PET-OMat-S (machine-learned potential) predicts that Al substituting for Ti in Ti2Ag (space group I4/mmm) (1 in 18) has an energy of substitution of -0.41 eV.
DFT-PBEsol predicts that the (10-10) surface of MoPd2Au2 (space group P-3m1) (4.8 Å film) has an electronic density of states near the Fermi level (within about 0.2 eV) of 0.623 states/eV per atom.